Formula; Symmetry; Theory; Result; observed
RhAuIn2; P4/mmm; DFT-r2SCAN; "shear modulus 19.8 GPa; modulus of elasticity in tension 56.4 GPa; Poisson ratio 0.43; crystallographic density Dx 12.1 g/cm^3; bulk modulus 126 GPa; universal elastic anisotropy index 1.1"; -
Fe3In2S2; R-3m; DFT-r2SCAN; formation energy from the elements -0.26 eV/atom; -
YVO3; C2/c; r2SCAN+U shifted to the HSE06 gap; "photon energy at which the direct absorption coefficient reaches 1 μm⁻¹ 2.89 eV; calculated optical absorption onset relative to Eg 0.05 eV; photon energy at which the direct absorption coefficient reaches 10 μm⁻¹ 3.18 eV; optical absorption coefficient for vertical transitions at a wavelength of 589 nm 0.00 per μm; ideal PCE at 0.5 μm absorber thickness (direct transitions only) 5.6 %"; -
BaNiCuAs2; I-4m2; DFT-r2SCAN; "real dielectric function ε1(633 nm) 0.37; ε2 at 633 nm 6.7"; -
NH4W(N2H5)S4; Pnma; r2SCAN+rVV10; "S 3p orbital occupancy per atom 4.6; sulfur 3p band centre (filled states only, valence band top at zero) -1.93 eV"; -
LaRuIrP2; P4/nmm; DFT-r2SCAN; N(EF) 0.29 per eV per atom; -
AgAu3Sn; Cmcm; DFT-r2SCAN; "NN Ag–Au separation 2.85 Å; Au–Au nearest-neighbor distance 2.87 Å; NN Au–Sn separation 2.88 Å"; -
La2Pd4AuGe3; P-4m2; DFT-r2SCAN; "La 5d contribution to N(EF) in states per eV per La atom 0.79; La 4f contribution to N(EF) in states per eV per La atom 0.093; Pd 4d contribution to N(EF) in states per eV per Pd atom 0.31; Au 5d contribution to N(EF) in states per eV per Au atom 0.15; Ge 4s contribution to N(EF) in states per eV per Ge atom 0.051; Ge 4p contribution to N(EF) in states per eV per Ge atom 0.64"; -
NbVW14; Cmmm; DFT-r2SCAN; calculated band-gap energy 0.00 eV; -
AgAuTe2; P4/mmm; DFT-r2SCAN; "average volume of silver atoms by Bader partitioning 19.2 Å^3; average volume of gold atoms by Bader partitioning 22.9 Å^3; average volume of tellurium atoms by Bader partitioning 27.5 Å^3"; -
LaRhSbO6; P312; DFT-r2SCAN; "lanthanum electric field gradient (Vzz) -10.9 ×10²¹ V/m²; η of the EFG at La 0.20; La NQCC (absolute value) 54.3 MHz; maximum lanthanum nuclear quadrupole resonance (NQR) frequency 11.6 MHz; rhodium electric field gradient (Vzz) -18.6 ×10²¹ V/m²; η of the EFG at Rh 0.02"; -
ScRhAu2; I4/mmm; DFT-HSE06; calculated band-gap energy 0.00 eV; -
AlVSbO6; P4_2nm; r2SCAN+U; "largest local spin moment inside an integration sphere 0.82 μB; avg. spin splitting (VBM − 1 eV to VBM) 0.019 eV; average spin splitting in the lowest 1 eV of unoccupied states 0.063 eV; energy by which the best altermagnetic configuration is favored over the best non-altermagnetic one 1.3 meV per magnetic atom"; -
YPt7Sn2Ge2; I4/mmm; DFT-r2SCAN; "average volume of yttrium atoms by Bader partitioning 12.0 Å^3; average volume of platinum atoms by Bader partitioning 21.5 Å^3; average volume of tin atoms by Bader partitioning 21.2 Å^3; average volume of germanium atoms by Bader partitioning 16.7 Å^3"; -
Zn3Al2Se6; R3; DFT-r2SCAN; VB1–VB2 splitting 0.06 eV; -
CoIr2Ga4; R-3m; DFT-r2SCAN; "magnetization 0.12 T; spin polarization of the density of states at the Fermi level -44 %"; -
Th(SO4)(TeO3); P2_1/c; r2SCAN+rVV10; "⟨q_Bader⟩(Th) 2.93 e; ⟨q_Bader⟩(Te) 2.46 e; ⟨q_Bader⟩(S) 4.07 e; ⟨q_Bader⟩(O) -1.35 e"; -
MgPdZnGa2; P2_1/m; DFT-r2SCAN; formation energy from the elements -0.35 eV/atom; -
ScZr3Mn8; Cm; DFT-r2SCAN; "Sc 3d contribution to N(EF) in states per eV per Sc atom 0.71; Zr 4d contribution to N(EF) in states per eV per Zr atom 0.78; Mn 3d contribution to N(EF) in states per eV per Mn atom 0.46"; -
C10H10ClCrNO3; P-1; r2SCAN+rVV10; formation energy from the elements -0.37 eV/atom; -
Hf2Zr3Rh; Cmmm; DFT-r2SCAN; bulk modulus B0 111 GPa; -
Yb3P6O6N8; P-3; DFT-r2SCAN; cell volume per atom 11.5 Å³ per atom; -
Hg3(AsO4)2; P21/c; DFT-r2SCAN; r2SCAN gap without SOC 1.61 eV; -
Ba2Pt3AuSn4; P-4m2; DFT-r2SCAN; "reflectivity (450 nm) 46 %; reflectivity (550 nm) 62 %; reflectivity (633 nm) 67 %; reflectivity (650 nm) 67 %"; -
Sr2InAlO5; Cmc2_1; DFT-r2SCAN; "⟨q_Bader⟩(Sr) 1.60 e; ⟨q_Bader⟩(In) 1.85 e; ⟨q_Bader⟩(Al) 2.54 e; ⟨q_Bader⟩(O) -1.52 e"; -
V4GaSiC2; P-6m2; DFT-r2SCAN; "NN V–C separation 2.01 Å; NN V–Si separation 2.53 Å; NN V–Ga separation 2.68 Å"; -
Cr4RhIr; F-43m; DFT-r2SCAN; "shear modulus 143 GPa; modulus of elasticity in tension 368 GPa; Poisson ratio 0.29; crystallographic density Dx 11.5 g/cm^3; bulk modulus 288 GPa; universal elastic anisotropy index 0.10"; -
BaTiPoO6; P-31c; r2SCAN shifted to the HSE06 gap; "long-wavelength refractive index 2.06; optical dielectric constant 4.26; 589 nm refractive index 2.16; birefringence Δn at long wavelengths 0.175; birefringence Δn at 589 nm 0.229; V-number 13"; -
Magnéli phase Ti5O9; -; r2SCAN+U; formation energy from the elements -3.25 eV/atom; formation enthalpy -4319.5 kJ/mol (298 K)
CaPd8Ga4; I4/mmm; DFT-r2SCAN; N(EF) 0.31 per eV per atom; -
SrYPt4Si4; P4mm; DFT-r2SCAN; "ε″ (interband, 3 eV) 8.1; ε″ (interband, 5 eV) 7.3"; -
Li6Be3(BO3)4; P-1; DFT-r2SCAN; "average volume of lithium atoms by Bader partitioning 3.0 Å^3; average volume of beryllium atoms by Bader partitioning 1.4 Å^3; average volume of boron atoms by Bader partitioning 1.5 Å^3; average volume of oxygen atoms by Bader partitioning 15.4 Å^3"; -